Cl at the Te position in 1T-SiTe<sub>2</sub> (site fraction 1/18) was studied in rev-vdW-DF2, where its substitution energy equals -1.27 eV.

Ge at the C position in CGaNb<sub>2</sub> MAX phase (P6<sub>3</sub>/mmc, No. 194) (site fraction 1/8) was studied in r²SCAN-L (remark: doubtful: it includes the strain energy of another functional's geometry), where its substitution energy equals 4.08 eV.

Within LDA, Ge substituting for Be in BeO (P42/mnm) (1 in 16) (remark: doubtful: it includes the strain energy of another functional's geometry) is found to have a substitution energy of 6.75 eV.

Cu at the Ni position in Al<sub>3</sub>Ni (Pmmm, No. 47) (site fraction 1/8) was studied in r2SCAN (remark: doubtful), where its substitution energy equals 0.82 eV.

Si at the Al position in AlInZr<sub>2</sub> (I4/mmm, No. 139) (site fraction 1/8) was studied in HSE06, where its substitution energy equals 0.13 eV.

Within HSE06, As substituting for S in In2S3 (R-3c) (1 in 18) (remark: doubtful: it includes the strain energy of another functional's geometry) is found to have a substitution energy of 2.20 eV.

Within HSE06, Cu substituting for Mg in MgZnSiO4 (Pmc21) (1 in 4) (remark: doubtful: it includes the strain energy of another functional's geometry) is found to have a substitution energy of 4.56 eV.

Within PET-OMAD-S (machine-learned potential), Hf at the Ta position (next to 6 N) in CN<sub>5</sub>Nb<sub>4</sub>Ta<sub>2</sub> (Pmm2, No. 25) (site fraction 1/8) is found to have a substitution energy of -0.55 eV.